Formula  Symmetry  System  Method  Remark  Formation energy [eV]
ordered Hf₀.₂₅Zr₀.₇₅Sb₀.₅As₀.₅  P3m1, trigonal  neutral missing Zr atom (site 2 of 3), 32-atom cell, from the pure elements  BEEF-vdW  doubtful: it includes the strain energy of another functional's geometry  2.6